Calculated properties

Task: estimate the r²SCAN result for sperrylite (platinum diarsenide).
Answer: shear modulus (Hill average) 99.01 GPa, Young's modulus (Hill average) 243.8 GPa, elastic constant C11 330.4 GPa, elastic constant C12 61.56 GPa and elastic constant C44 80.55 GPa